| Crystal | Case | Theory | Remark | Result |
|---|---|---|---|---|
| In2O3 (Ia-3) with Re on 3.12% of the In sites (9.5×10²⁰ cm⁻³) | periodic array of neutral dopants, site beside 6 O, at the undoped r2SCAN lattice, site symmetry -3, no spin-orbit coupling | LAK on r2SCAN geometries | not checked against measurements | Re character at the bottom of the conduction band 2.1 %; Ec(minority spin) − Ec(majority spin) 0.002 eV |
| reaction AlH3(N(CH3)3)* → AlH2(N(CH3)3)* + H* on Al/Co-terminated CoAl(110) precovered with 3.3 PF3 per nm² | cell cross-section 0.91 nm^2 | harmonic transition-state theory on RPBE//rev-vdW-DF2 | may be too fast, as any rise to the separated fragments isn't counted | log₁₀ of the forward rate constant kf (s⁻¹) at 200 °C 13.0; log₁₀ of the forward rate constant kf (s⁻¹) at 300 °C 13.1; log₁₀ of the forward rate constant kf (s⁻¹) at 400 °C 13.1; log10 γ (reaction probability per gas-phase collision with the surface, no blocking by the layer, 300 °C) 0.0 |